the reaction HI* → H* + I* on Rh(111) precovered with 1.9 acac per nm², 1.57 nm² cell, acac: acetylacetonate
functional: harmonic transition-state theory on RPBE//rev-vdW-DF2
remark: the saddle is mainly another motion than the bond's breaking; the reactant is unbound in this method, so this means little
log10 of the forward rate constant in s⁻¹ (200 °C): 12.2
log10 of the forward rate constant in s⁻¹ (300 °C): 12.3
log10 of the forward rate constant in s⁻¹ (400 °C): 12.4

wurtzite aluminium nitride, zirconium-for-aluminum substitution, q = -1, S = 2/2, n_def = 1×10²⁰ cm⁻³, without phonon–carrier scattering, orientational average
functional: HSE06 (partly with r2SCAN force constants) + T-matrix and Boltzmann transport
remark: the same calculation in r2SCAN missed its lab check on dopants that give free carriers; leaves out scattering by the defect's spin or reorientation; from a small supercell, whose images affect the defect strongly
lattice thermal conductivity at 300 K (with only the defect's mass change): 161 W/(m K)

Mo (molybdenum) (Im-3m), O–O interstitial–interstitial complex, 108-site supercell, O–O distance 2.30 Å, 2 shared host neighbors, each O coordinated by 4 Mo
functional: RPBE on rescaled r2SCAN geometries
remark: not checked against measurements; the interaction reaches far, so further shells and periodic images may matter
binding energy (positive if they attract): 0.938 eV

octafluorocyclobutane adsorbed on Ge(100)-(2×1), with one H on each dimer atom, molecularly adsorbed at 0.78 per nm²
functional: r2SCAN+rVV10
shortest nonbonded distance from adsorbate C to surface H: 2.77 Å

bare Ag(111), Zn atom (in C2H5Zn; bonded to C, and to 3 Ag of the surface) of the adsorbed product of the step ZnEt2 → ZnEt* + Et*, coverage 0.87 per nm²
functional: r2SCAN on r2SCAN+rVV10 geometries
remark: the product may have lower forms
Bader charge of Zn (ground state): 0.54 e
Bader charge of Zn (with the core hole, counting its charge): 0.81 e
adsorbate's gain of Bader electrons with the core hole (which overstates the charge transfer): 0.81

rutile TiO2 (P42/mnm), Ta on Ti's site, charge 0, spin 1/2, about C2v symmetry, nucleus: O with 3 Ti at 1.86 to 2.03 Å, 2.03 Å from the atom with the most spin, mean of 2 alike, the higher in isotropic coupling's size of 2 such
functional: r2SCAN on HSE06 geometries
remark: the defect's images may have set the spin's place; in a test radical the isotropic part was over 25% off the all-electron value
isotropic ¹⁷O hyperfine coupling a: 3.81 MHz
axial ¹⁷O hyperfine coupling b (A∥ = a + 2b): -1.92 MHz

Si(100)-(2×1), with one H on each dimer atom, band of the Hf-O stretch of O bonded to C and Hf (one mode per cell) at the reacting site after the step Si-H* + Hf(MeCp)2Me(OMe) → Si-Hf(MeCp)2(OMe)* + CH4, 1.2 nm² cell
functional: r2SCAN+rVV10
remark: not checked against measurements; the product may have lower forms
infrared intensity (per cell, field normal to the surface): 0.0 km/mol

perovskite CaTiO3:Zn,La (1 Zn_Ti + 2 La_Ca per 8 f.u.), most stable configuration found, fully relaxed, P1 symmetry, pseudocubic a ≤ b ≤ c
functional: DFT-LDA
remark: the same calculation in r2SCAN+rVV10 missed its lab check; the perovskite cell's tilts and polarity may come from its cation order; the cell is polar, so this may be a frozen ferroelectric's response
soft-mode frequency along a: 104 cm-1
soft-mode frequency along b: 138 cm-1
soft-mode frequency along c: 82 cm-1
soft-mode share of the ionic permittivity along a: 0.24
soft-mode share of the ionic permittivity along b: 0.19
soft-mode share of the ionic permittivity along c: 0.34

amorphous In-Ga-Zn-O (In:Ga:Zn = 4:1:1), Zn atom (neighbours O at 1.89, 1.99 and 2.05 Å; H at 1.64 Å; nearest metal In at 3.00 Å; 1.64 Å from the defect) at an O vacancy holding two H (charge 0; as two H on metals; the missing O was bonded to 3 In and 1 Zn; nearest metals In at 2.2 Å, Zn at 2.2 Å, In at 2.3 Å, In at 2.5 Å and Ga at 3.2 Å)
functional: r2SCAN meta-GGA
remark: such values missed their lab check; a learned potential made the glass
quadrupole coupling C_Q of ⁶⁷Zn: 20.0 MHz
field-gradient asymmetry η: 0.72

a-In-Ga-O (cation ratio In:Ga = 1:2), O atom (bonded to 1 In and 2 Ga at 1.89 to 2.20 Å), defect-free, melt-quenched sample 3
functional: r2SCAN meta-GGA
remark: such values missed their lab check; a learned potential made the glass
quadrupole coupling C_Q of ¹⁷O: 4.61 MHz
field-gradient asymmetry η: 0.49

α-cristobalite SiO2(101) with 4.9 single silanols per nm², N atom (in a molecule with no bond to the surface; bonded to 2 H and C; accepting an H bond from O, donating an H bond to O) of intact adsorbed tBuNH2, coverage 0.61 per nm²
functional: HSE06 ΔSCF on r2SCAN+rVV10 geometries
remark: its lab check passed, but had no case like this
core-level N 1s binding energy (from the vacuum level of the adsorbate-free surface, calibrated to one measured line): 405.02 eV

C-type yttrium(III) oxide, bismuth-for-yttrium substitution, at the Y site with 6 O neighbors (average distance 2.28 Å), spin moment 1 μB in the -1 charge state and 0 μB in the -2 charge state, with the -1 charge state in a metastable structure
functional: DD-r2SCAN
remark: one charge is never the lowest (negative U)
transition level above valence band (-1/-2): 5.15 eV
transition level below conduction band (-1/-2): 1.67 eV

H_i in a-In-Al-Zn-O (In:Al:Zn = 3:1:2), 154-atom model no. 5
functional: r2SCAN meta-GGA
remark: a learned potential made the glass; not checked against measurements; the RPA puts such levels lower in energy
transition level below conduction band (+1/-1, between each charge's most stable site, counting only the hydride at -1): -1.09 eV

a-Ga-Zn-O (cation ratio Ga:Zn = 2:1), Ga atom (neighbours O at 1.81, 1.82 and 1.86 Å; H at 1.67 Å; nearest metal Ga at 3.12 Å; 1.67 Å from the defect) at an O vacancy holding two H (charge 0; as two H on metals; the missing O was bonded to 3 Ga; nearest metals Ga at 1.8 Å, Ga at 2.1 Å, Ga at 2.2 Å, Zn at 3.4 Å and Ga at 3.5 Å)
functional: r2SCAN meta-GGA
remark: not checked against measurements; a learned potential made the glass; with the core hole its sign may differ
initial-state Ga 1s binding-energy shift (relative to its element's mean in the defect-free film): 0.66 eV
initial-state Ga 1s binding-energy shift (relative to the same atom without the defect): 0.39 eV

cyclo[CH2CH2CH2CHCHCH] adsorbate on the Si/Ti-terminated (131) surface of C54-phase TiSi2 (axis setting a < b < c)
functional: rev-vdW-DF2
remark: this method missed its lab check
formation energy (against CH4(g) and H2(g)): 4.40 eV

cleavage of SiH(NH2)2-SiH3 at its Si-Si bond by HF in water, as a cluster model for silicon-rich nitride, plus 3 explicit H2O, etchant conc. 1 M, proceeding associatively
functional: ωB97M-V/SMD//B3LYP-D4
remark: this method missed its lab check
electronic energy of the third intermediate relative to the separated reactants (adduct): -140.2 kJ/mol
electronic energy of the fourth transition state relative to the separated reactants (Si-Si breaks): -88.5 kJ/mol
electronic energy of the fourth intermediate relative to the separated reactants (with the bond broken and a new group on the center): -116.3 kJ/mol
electronic energy of the fifth transition state relative to the separated reactants (H transfer): -98.9 kJ/mol
electronic energy of the product complex relative to the separated reactants: -246.0 kJ/mol

SiH2I2 adsorbed on the Si-terminated (011) surface of MnP-type RhSi (axes b < a < c) with 10.1 F per nm² adsorbed beforehand, simulation cell of 1.58 nm² in the surface plane
functional: RPBE//rev-vdW-DF2
remark: the same calculation in rev-vdW-DF2 missed its lab check on clean surfaces; the surface itself rearranges; the layer rearranges into a lower form than its reference; the layer has a lower arrangement that the search missed; may include a further rebuilding of the surface
adsorption energy (negative if bound): -0.19 eV

Ge on Si's site near the interface of SiO2 on Si0.5Ge0.5(001) strained to Si, within a-SiO2, 3.0 Å beyond interface 1, first shell of 4 O
functional: HSE06 hybrid DFT
remark: one site in one model
net spin moment (charge state 0): 0.00 μB
length of the Ge atom's shortest bond, to O (charge state 0): 1.718 Å
intrinsic atomic orbital (IAO) charge of the Ge atom (charge state 0): 1.71 e

metal–insulator–metal stack (P42/nmc ZrO2 (100) film, TaN (111) electrodes with Ta termination, short-circuited), 8 cation planes thick, clamped to the polar phase's lattice, pseudocubic indices, fourfold axis in the plane along the polar phase's long axis, rock-salt TaN strained to fit the film, abrupt single-domain model, at the narrower of its two interfaces
functional: r2SCAN+rVV10
remark: not checked against measurements; an electrode reconstructed
areal density of contacts from the film's Zr to the electrode's Ta: 26.3 per nm²
shortest length of contacts from the film's Zr to the electrode's Ta: 2.92 Å
mean length of contacts from the film's Zr to the electrode's Ta: 3.37 Å

corundum (aluminium oxide), rhenium-for-aluminum substitution, charge +1, spin 3/2, about C3 symmetry, nucleus: Al with 6 O at 1.82 to 2.01 Å, 2.87 Å from the atom with the most spin, mean of 3 alike
functional: HSE06 hybrid DFT
remark: the isotropic part lacks core polarization
isotropic ²⁷Al hyperfine coupling a: 5.33 MHz
axial ²⁷Al hyperfine coupling b (A∥ = a + 2b): 0.78 MHz

a-In-Zn-O (cation ratio In:Zn = 1:5), O atom (bonded to 4 Zn; 3.86 Å from the defect) at an O vacancy (charge +2; the missing O was bonded to 4 Zn; nearest metals Zn at 1.9 Å, Zn at 2.2 Å, Zn at 2.5 Å, Zn at 2.5 Å and Zn at 3.3 Å)
functional: r2SCAN meta-GGA
remark: not checked against measurements; a learned potential made the glass; without the cell's charged background, about 0.2 eV higher per unit of positive charge; with the core hole its sign may differ
initial-state O 1s binding-energy shift (relative to its element's mean in the defect-free film): 0.28 eV
initial-state O 1s binding-energy shift (relative to the same atom without the defect): 0.00 eV

gaseous Y(NCO)3, name: tris(isocyanato)yttrium
functional: G0W0@ωB97X-D3(BJ)//ωB97X-D3(BJ)
remark: not checked against measurements
binding energy of occupied level 1 (counted from the highest, with levels of like energy grouped): 11.0 eV
binding energy of occupied level 2 (counted from the highest, with levels of like energy grouped): 11.2 eV
binding energy of occupied level 3 (counted from the highest, with levels of like energy grouped): 15.4 eV
binding energy of occupied level 4 (counted from the highest, with levels of like energy grouped): 15.7 eV
binding energy of occupied level 5 (counted from the highest, with levels of like energy grouped): 16.1 eV
binding energy of occupied level 6 (counted from the highest, with levels of like energy grouped): 17.5 eV

O vacancy adjacent to the Si(001)/SiO2 interface in model 3, 0.9 Å into the Si from interface 1, total charge +1, reaction: Si-H-Si → Si-Si + H on a nearby anion
functional: HISS
remark: one path at one site in one model; not checked against measurements
forward barrier: 2.01 eV
reverse barrier: 1.19 eV
reaction energy (final less initial state): 0.81 eV

monoclinic ZrO2 (P21/c), Ta on Zr's site next to interstitial H, charge 0, atom: Ta with 1 H at 1.75 Å and 7 O at 1.96 to 2.31 Å, part of the defect
functional: HSE06 ΔSCF on r2SCAN geometries
remark: such values missed their lab check, which had only other elements; the frozen core may make Ta's shifts 10 to 20% too large
core-level Ta 4f binding-energy shift (relative to Ta on Zr's site at charge +1): -1.13 eV